compound; symmetry; method; directional harmonic mean hole mass ⟨1/m_h*⟩⁻¹ [m_e]
Na2Bi2O2SSe; P4mm; BEEF-vdW; 0.799
tetragonal VCu2AgSe4; P-42m, #111; mBJ; 0.779